DFT results

| crystal | symmetry | case | method | ionization energy [eV] |
|---|---|---|---|---|
| LaOS | Cmce | (1 1 0) surface, terminated by La over S, from the bulk band edges | r2SCAN meta-GGA | 3.37 |